First-principles data

Calculations on Sm3TaO7 in No. 20 with DFT (r2SCAN) yield a mean phonon frequency (Sm) of 139 cm-1, a mean phonon frequency (Ta) of 177 cm-1 and a mean phonon frequency (O) of 415 cm-1.

Calculations on MgCd3S4 in P-43m with r²SCAN+rVV10 yield a mean phonon frequency (Mg) of 259 cm-1, a mean phonon frequency (Cd) of 100 cm-1 and a mean phonon frequency (S) of 249 cm-1.

With DFT (r2SCAN), we obtain for SrGa2SnO6 in R-3 a mean phonon frequency (Sr) of 129 cm-1, a mean phonon frequency (Ga) of 232 cm-1, a mean phonon frequency (Sn) of 214 cm-1 and a mean phonon frequency (O) of 452 cm-1.

With r²SCAN+rVV10, we obtain for Rb2PbPuSe4 in No. 10 a mean phonon frequency of 97 cm-1, a Debye temperature of the mean phonon frequency of 187 K, a widest phonon gap of 0 cm-1, a zero point energy of 18.1 meV/atom and an isochoric specific heat at 298 K of 0.208 J/(g K).

With DFT (r2SCAN), we obtain for La2TeF4 in R-3m a mean phonon frequency (La) of 126 cm-1, a mean phonon frequency (Te) of 100 cm-1 and a mean phonon frequency (F) of 256 cm-1.

With r²SCAN+rVV10, we obtain for SrGa2Te2Se2 in No. 66 a mean phonon frequency (Sr) of 93 cm-1, a mean phonon frequency (Ga) of 169 cm-1, a mean phonon frequency (Te) of 106 cm-1 and a mean phonon frequency (Se) of 135 cm-1.

With DFT (r2SCAN), we obtain for LiAg3Ir2O6 in No. 12 a mean phonon frequency of 302 cm-1, a Debye temperature of the mean phonon frequency of 580 K, a widest phonon gap of 99 cm-1, a zero point energy of 56.3 meV/atom and an isochoric specific heat at 298 K of 0.299 J/(g K).

Calculations on IrSbS in No. 29 with DFT (r2SCAN) yield a mean phonon frequency (Ir) of 148 cm-1, a mean phonon frequency (Sb) of 178 cm-1 and a mean phonon frequency (S) of 313 cm-1.